Task: estimate the HSE06+D3(BJ) result for Ta2CdCl6 in C2/m (on the lattice of V2CdCl6).
Answer: DOS near E<sub>F</sub> (about ±0.2 eV) 0.204 states/eV per atom

Task: estimate the r²SCAN result for the nickel copper telluride NiCuTe in F-43m (-2% biaxial strain in the (001) plane).
Answer: DOS near E<sub>F</sub> (about ±0.2 eV) 0.503 states/eV per atom, mean magnitude of the group velocity on the Fermi surface 5.999 10⁵ m/s, strain-induced change in total energy 3.939 meV per atom and avg. in-plane stress (+ = tension) -1.558 GPa

Q: What does LDA (VWN) give for intermetallic PtPd<sub>5</sub> in P-6m2?
A: The DOS near E<sub>F</sub> (about ±0.2 eV) is 2.280 states/eV per atom.

Q: What does optPBE-vdW give for TiRuNiAl in F-43m?
A: The DOS near E<sub>F</sub> (about ±0.2 eV) is 0.765 states/eV per atom, the mean magnitude of the group velocity on the Fermi surface is 3.188 10⁵ m/s, the Drude ħω_p (rms average over x, y and z) is 4.168 eV and the ρ<sub>0λ</sub> averaged over transport directions is 9.774 10⁻¹⁶ Ω m².

Task: estimate the GGA-PBEsol result for intermetallic ZnAg<sub>3</sub> in Pm-3m.
Answer: DOS near E<sub>F</sub> (about ±0.2 eV) 0.270 states/eV per atom and mean magnitude of the group velocity on the Fermi surface 12.26 10⁵ m/s

Task: estimate the GGA-PBEsol result for intermetallic Zr<sub>2</sub>WRh in P4/mmm.
Answer: DOS near E<sub>F</sub> (about ±0.2 eV) 0.683 states/eV per atom, mean magnitude of the group velocity on the Fermi surface 3.778 10⁵ m/s, Voigt–Reuss–Hill shear modulus 60.58 GPa, VRH Young's modulus 163.6 GPa, C<sub>11</sub> 246.5 GPa and C<sub>12</sub> 175.5 GPa

Task: estimate the HSE12s result for A7 antimony (+3% biaxial strain in the (10-10) plane, other dimensions held).
Answer: DOS near E<sub>F</sub> (about ±0.2 eV) 0.049 states/eV per atom, strain-induced change in total energy 14.07 meV per atom and avg. in-plane stress (+ = tension) 2.274 GPa

Q: What does rVV10 give for tin telluride in Pnma (-3% biaxial strain in the (100) plane, other dimensions held)?
A: The DOS near E<sub>F</sub> (about ±0.2 eV) is 0.062 states/eV per atom, the strain-induced change in total energy is 16.15 meV per atom and the avg. in-plane stress (+ = tension) is -2.630 GPa.

Q: What does HSE give for intermetallic CaAg<sub>2</sub> in Imma?
A: The DOS near E<sub>F</sub> (about ±0.2 eV) is 0.324 states/eV per atom.

Task: estimate the AM05 result for intermetallic Au<sub>2</sub>AgIn in P4/mmm.
Answer: DOS near E<sub>F</sub> (about ±0.2 eV) 0.338 states/eV per atom and mean magnitude of the group velocity on the Fermi surface 10.35 10⁵ m/s

Task: estimate the OFR2 result for intermetallic ZrWV<sub>4</sub> in F-43m.
Answer: DOS near E<sub>F</sub> (about ±0.2 eV) 1.496 states/eV per atom

Task: estimate the WC result for CsCl-type nickel monoaluminide (+2.25% shear strain between [001] and [110]).
Answer: DOS near E<sub>F</sub> (about ±0.2 eV) 0.414 states/eV per atom and mean magnitude of the group velocity on the Fermi surface 7.008 10⁵ m/s